DFT-HSE06 predicts that B₄As₃P [Cm] (remark: doubtful: it includes the strain energy of another functional's geometry) has an energy of mixing from BP and BAs in the P63mc structure of 13.29 meV/atom.
DFT (LDA) gives B₂AsP [Pmc2₁] (remark: doubtful: it includes the strain energy of another functional's geometry) an energy of mixing from BP and BAs in the P63mc structure of 9.201 meV/atom.